DFT results

| Compound | Symmetry | Functional | Result |
|---|---|---|---|
| MnNi5Sb | P4/mmm, tetragonal | r2SCAN | σ_abs/V for a small spherical nanoparticle in water at λ = 400–700 nm 15 μm²/μm³; σ_abs/V for a small spherical nanoparticle in water at λ = 700–1350 nm 3.4 μm²/μm³ |
| F12LiRb2Rh3 | R-3m, rhombohedral | r2SCAN | mean atomic volume 15.0 Å^3/atom |
| PtAgAu4 | Cmc21 | r2SCAN | density of states at the Fermi level with spin-orbit coupling 0.36 per eV per atom |
| Ho3Cu4Sn4 | Immm | r2SCAN | average Ho Bader charge 1.54 e; average Cu Bader charge -0.36 e; average Sn Bader charge -0.79 e |
| As2PSr | C2/m, monoclinic | r2SCAN | real part ε_1 of the complex permittivity for 633 nm light 15; imaginary relative permittivity (2nk) at 633 nm 6.1 |
| IrRhSc2 | P4/mmm, tetragonal | r2SCAN | ρ × λ (worst axis) 27.9 ×10⁻¹⁶ Ω m² |
| LaTaAsO | P4/nmm | r2SCAN | colour parameter L* 66; CIELAB red-green coordinate a* 1; b* -7; chroma C* 7 |
| ClErH | R-3m, rhombohedral | r²SCAN+rVV10 | unscreened free-carrier plasma energy ħω_p 1.61 eV; lowest unscreened intraband plasma energy over electric-field directions 0.44 eV; lowest plasmon energy 3.87 eV; onset of interband transitions 0.43 eV; energy width of the transparent range above the plasmon 2.10 eV; solar absorptance at zero transmittance 72 % |